Computed values

formula & case & method & remark & ΔE$_{seg}$ from the slab center, negative if favorable [eV per Nd] \\
\hline
slab model of the monoclinic HfO$_{2}$ (001) surface (P21/c, free-standing, 6 cation layers) & 2×1 cell, bare, doped with 2 Nd for Hf and 1 O vacancy per 53 Å² cell, dopants in the second cation layer & r2SCAN on r2SCAN+rVV10 geometries & the same calculation in r2SCAN+rVV10 missed its lab check; the doped film is only metastable with the dopants in the middle & -0.310 \\
a free-standing (001) film of 6 cation layers cut from polar orthorhombic (Pca21) ZrO2 & polar axis c, 1×2 cell, with 2 × (OH⁻ added on the positive face and H⁺ added on the negative face), doped with 2 Nd for Zr and 1 O vacancy per 53 Å² cell, dopants in the outermost cation layer at the polarization's negative face & one-shot HSE06 on r2SCAN+rVV10 orbitals and geometries & the same calculation in r2SCAN+rVV10 missed its lab check; includes a rearrangement of a face with the dopants in the middle & -0.411 \\